DFT results

Q: What does RPBE give for 3-atom Mo cluster on the TiN(111) surface terminated with a monolayer of NH substituting for the next N layer (lowest-energy isomer identified, without surface reaction) (remark: the same calculation in r2SCAN+rVV10 missed its lab check; rests on an intact structure that is metastable against reacting with the surface; an idealized termination)?
A: The cluster binding energy per atom vs. separated adatoms on the surface (positive = bound) is 0.57 eV, the reaction energy for cluster(N) → cluster(N−1) + isolated adatom, all adsorbed is 1.38 eV, the E/atom above the bulk metal is 2.62 eV and the average binding energy per atom of the supported cluster, free-atom reference (positive = bound) is 3.04 eV.